| Formula | Space group | System | Method | Remark | Result | measured |
|---|---|---|---|---|---|---|
| Gd<sub>2</sub>O<sub>2</sub>Te(101) surface | I4/mmm | film thickness 11.2 Å | PBEsol+SOC | - | VBM depth below vacuum 2.75 eV | - |
| celestine (SrSO4) | Pnma | (001) surface, 6.9 Å film | DFT-HSE06 | - | EA 1.49 eV | - |
| CaMg<sub>4</sub>Pd<sub>2</sub> | P4<sub>2</sub>/mnm | Al dopant on a Mg site, sublattice concentration 1/16 | SG4 | - | electronic density of states near the Fermi level (within about 0.4 eV) 0.425 states/eV per atom | - |
| CaMg<sub>6</sub>O<sub>8</sub>Zn | P4/mmm | - | DFT-r2SCAN | - | a 4.322 Å; cell parameter along the c axis 8.556 Å | - |
| AlCo<sub>2</sub>Hf<sub>2</sub>Pt<sub>2</sub>Zn | P-4m2 | Li dopant on a Zn site, sublattice concentration 1/4 | DFT-PBEsol | - | a 4.381 Å; cell parameter along the c axis 6.163 Å; mean dopant–neighbour distance over the 8 closest atoms 2.684 Å; ΔV/V (per-atom volumes) -0.210 % | - |
| AlB2-type B<sub>2</sub>Mo | - | Li dopant on a Mo site, sublattice concentration 1/18 | DFT-r2SCAN | - | ΔV/V (per-atom volumes) -0.619 % | - |
| Nb2Ni2GeSi | Pmc21 | - | DFT-r2SCAN | - | electronic density of states near the Fermi level (within about 0.4 eV) 0.592 states/eV per atom | - |
| Ba<sub>2</sub>EuPd<sub>4</sub>SrZn<sub>4</sub> | C2/m | - | DFT-PBEsol | - | E<sub>form</sub> -0.51 eV/atom | - |
| LuPd2Si | Pnma | - | OFR2 | doubtful: it includes the strain energy of another functional's geometry | E<sub>form</sub> -0.96 eV/atom | - |
| O<sub>6</sub>PbSrTi<sub>2</sub> | C2/m | neutral antisite Ti on the Sr sublattice, 40-atom supercell | HISS | - | calculated largest energy gap near the Fermi level 2.253 eV; calculated occupied-unoccupied gap 1.547 eV; net magnetic moment of the simulation cell (spin only) 2 μ_B; largest atomic spin magnetic moment 0.686 μ_B | Pb0.5Sr0.5TiO3 (alloy): optical gap = 3.55 eV (film) |
| P<sub>2</sub>W | Cmc2<sub>1</sub> | Au dopant on a W site, 8.33% Au substitution | r²SCAN+D3(BJ)-ATM+SOC | doubtful: the average over energy may be far from the value at the Fermi level itself, and can even change the other way | electronic density of states near the Fermi level (within about 0.4 eV) 0.214 states/eV per atom | - |
| WPt4 | C2/m | Zn substituting for Pt, 1 in 24 | DFT-PBEsol | - | electronic density of states near the Fermi level (within about 0.4 eV) 0.704 states/eV per atom | - |
| Cs<sub>2</sub>Se | Fdd2 | - | DFT-r2SCAN | - | calculated E<sub>gap</sub> 2.30 eV | - |
| AgErO<sub>8</sub>W<sub>2</sub> | C2/m | neutral O vacancy (site 1 of 5), 24-atom supercell, elemental reference states | MS1 | doubtful: it includes the strain energy of another functional's geometry | E<sub>form</sub> 3.84 eV | - |
| Cu2AlInS4 | C2 | - | B3PW91 | - | E<sub>onset</sub> (α = 10 μm⁻¹) 3.447 eV; reflectance R at λ = 589 nm 19.45 %; n at 589 nm 2.578; extinction coefficient at 589 nm 0.000; n at 193 nm 2.681; extinction coefficient at 193 nm 1.016 | - |
| PdRh<sub>2</sub>Y<sub>5</sub> | Fmmm | neutral antisite Rh on the Y sublattice (9-fold site), 32-atom supercell | DFT-PBEsol | - | electronic density of states near the Fermi level (within about 0.4 eV) 0.797 states/eV per atom | - |
| Al<sub>4</sub>As<sub>3</sub>GaP<sub>2</sub> | R3m | neutral As vacancy (site 3 of 3), 70-atom supercell, elemental reference states | DFT-HSE06 | doubtful: it includes the strain energy of another functional's geometry | E<sub>form</sub> 4.15 eV | - |
| C<sub>2</sub>NTi<sub>3</sub> | C2/m | Hf dopant on a Ti site (site 2 of 2), sublattice concentration 1/15 | r²SCAN+D3(BJ)-ATM+SOC | doubtful: it includes the strain energy of another functional's geometry | energy of substitution 0.25 eV | - |
| Au<sub>5</sub>Ta | Amm2 | Mo dopant on a Ta site, sublattice concentration 1/6 | DFT-PBEsol | - | energy of substitution 0.83 eV | - |
| C<sub>4</sub>MoNb<sub>6</sub>Ta | P3m1 | neutral C vacancy (site 2 of 4), 48-atom supercell | DFT-r2SCAN | - | mean outward displacement of first-shell atoms from the defect site 0.024 Å; maximum atomic displacement in the host lattice 0.030 Å | - |
| Pt2Au4GaSn5 | P1 | close pair | DFT-HSE06 | doubtful: it includes the strain energy of another functional's geometry | defect pairing energy (negative when pairing is favourable) -0.069 eV | - |
| CsBiSTe | R3m | neutral S vacancy, 28-atom cell, from the pure elements | DFT-r2SCAN | - | E<sub>form</sub> 2.55 eV | - |
| NbPt2S3Te3 | Cm | - | DFT-HSE06 | - | calculated E<sub>gap</sub> 0.00 eV | - |
| BiSbSeTe<sub>2</sub> | R-3m | sheet, 1-layer | MACE-MPA-0+D3(BJ) (machine-learned potential) | - | cleavage energy 0.44 J/m2 | - |
| MgPt<sub>2</sub>Y(110) surface | P4/mmm | film thickness 9.8 Å | DFT-HSE06 | - | electronic density of states near the Fermi level (within about 0.2 eV) 0.298 states/eV per atom | - |
| Ca<sub>2</sub>RhZn<sub>3</sub> | P6<sub>3</sub>/mmc | - | PBEsol+DMFT | - | maximum long-time d-shell magnetic moment in the paramagnetic phase 0.044 μ_B; largest instantaneous d-shell magnetic moment 0.961 μ_B; quasiparticle mass enhancement 1.021 | - |
| Te(110) surface | Pm-3m | film thickness 8.9 Å | WC | doubtful | WF 4.84 eV | Te (P3121): work function = 4.7 eV (contact potential) |
| AuInPtY | F-43m | neutral antisite Y on the Pt sublattice, 32-atom supercell, elemental reference states | WC | doubtful: it includes the strain energy of another functional's geometry | E<sub>form</sub> 1.50 eV | - |
| Cd<sub>2</sub>CsNa<sub>2</sub>O<sub>4</sub>Rb | C2 | - | DFT-PBEsol | doubtful: the cell and its end members may not have kept one structure | excess enthalpy over a mechanical mixture of C2/c RbNaCdO<sub>2</sub> and C2/c CsNaCdO<sub>2</sub> 3.043 meV per atom | - |
| LiNbO3-type MgTiO3 | R3c | - | DFT-HSE06 | - | calculated largest energy gap near the Fermi level 5.175 eV; calculated occupied-unoccupied gap 5.175 eV | MgTiO3 (geikielite, R-3): band gap = 3.7 eV |
| FeHfIrTi | F-43m | neutral antisite Hf on the Ir sublattice, 32-atom supercell | DFT-r2SCAN | doubtful: a reported test of magnetic order or of stability may not show what is said of it | net magnetic moment of the simulation cell (spin only) 8.282 μ_B | - |
| NP<sub>7</sub>Sn<sub>4</sub> | R3 | - | MACE-MPA-0 (machine-learned potential) | - | bulk modulus K 44 GPa | - |